First-principles data

Formula  Symmetry  Functional  Remark  Enthalpy of formation [eV/atom]
Al6AsN5  P31m, trigonal  AM05  doubtful: it includes the strain energy of another functional's geometry  -1.16
Y2RuMg  P4/mmm  r²SCAN  -  -0.31
ZnAu2Hf  P4/mmm, tetragonal  MACE-MPA-0 (machine-learned potential)  -  -0.39
PbCd3S4  Pm-3m, cubic  r²SCAN  -  -0.67
La2PtPdP2  P-6m2  r²SCAN  -  -1.50
PtSn3S4Se2Te2  Cm, monoclinic  r²SCAN+D3(BJ)  -  -0.42
HfSi2GeO8  Cmmm, orthorhombic  r²SCAN  -  -2.75
CaSiSeO6  P312, trigonal  SevenNet-0 (machine-learned potential)  -  -1.96
SnHfS2Se2  P3m1  optB88-vdW  doubtful: it includes the strain energy of another functional's geometry  -1.00
Sr3Ti2PbO9  P-3m1  MACE-MPA-0 (machine-learned potential)  -  -2.77
LiKSe  Pnma, orthorhombic  r²SCAN  -  -1.37
Ba2SnGeO6  P21  LDA  doubtful: it includes the strain energy of another functional's geometry  -2.50
MoTaSe3Te  P3m1, trigonal  HSE06+D3(BJ)  -  -0.73
Pd2LaSi  R-3m, rhombohedral  PBEsol  -  -0.85
ThBaRb2Se4  P2/m, monoclinic  r²SCAN+D3(BJ)+SOC  -  -1.97
Ti3HfGe2  Fmm2, orthorhombic  r²SCAN  -  -0.62
Zn5Hg3S5Se3  P3m1, trigonal  MS-PBEl  doubtful: it includes the strain energy of another functional's geometry  -0.44
InCuAg2  I4/mmm, tetragonal  PET-OMat-S (machine-learned potential)  -  0.02
La5YAu4Ga2  I4mm  PET-OMat-S (machine-learned potential)  -  -0.73
Bi5Al3Ga2  I-4m2, tetragonal  PET-OMat-S+D3(BJ) (machine-learned potential)  -  0.16
VCu2LiS3Se  Cm, monoclinic  MACE-MPA-0 (machine-learned potential)  -  -0.74
Be2Li2PSb  P4mm, tetragonal  PET-OMAD-S (machine-learned potential)  -  -0.38
Ti4C2AsSe  P-6m2, hexagonal  r²SCAN+SOC  -  -1.15
Sn3Ir3Ru3InMg2  Imm2, orthorhombic  SevenNet-l3i5 (machine-learned potential)  -  -0.18
Cu6Sc3InMg2  Immm, orthorhombic  HSE06  -  -0.27
CdB2SiO6  R-3  MACE-MPA-0 (machine-learned potential)  -  -2.39
Zn2SnGeN4  I-4  PBEsol  -  -0.17
WHf4  I4/m, tetragonal  MACE-MPA-0 (machine-learned potential)  -  0.06
Na2HOCl  P2_1/m, monoclinic  HSE06  doubtful: it includes the strain energy of another functional's geometry  -1.59
CoFe2Au6Zr3  C2/m, monoclinic  HSE06  -  0.15
SnAuSb  P3m1, trigonal  r²SCAN+SOC  -  -0.06
InPt2Ti  P4/mmm, tetragonal  SOGGA  -  -0.68